Computed values

Within r²SCAN+rVV10//rev-vdW-DF2, CF$_{2}$C(O)O(ads) → CFC(O)O(ads) + F(ads) on the Ru(0001) surface (remark: the same calculation in rev-vdW-DF2 missed its lab check) is found to have an activation energy (E$_{a}$) relative to the adsorbed reactant state of 0.46 eV.
CH$_{3}$C(CH$_{2}$)CH$_{3}$(ads) → CH$_{3}$C(CH$_{2}$)CH$_{2}$(ads) + H(ads) on the Mo(111) surface was studied in optB88-vdW//rev-vdW-DF2 (remark: the same calculation in rev-vdW-DF2 missed its lab check), where its activation energy (E$_{a}$) relative to the adsorbed reactant state equals 0.24 eV and its E$_{TS}$ relative to the gas-phase reactant equals -1.08 eV.
Within optB88-vdW//rev-vdW-DF2, CHCO* → CH* + CO* on Rh(111) (remark: the same calculation in rev-vdW-DF2 missed its lab check) is found to have an activation energy (E$_{a}$) relative to the adsorbed reactant state of 0.32 eV.
the reaction CH2CH* → CH2* + CH* on Al/Ni-terminated NiAl(110) was studied in optB88-vdW//rev-vdW-DF2 (remark: the same calculation in rev-vdW-DF2 missed its lab check), where its activation energy (E$_{a}$) relative to the adsorbed reactant state equals 1.18 eV.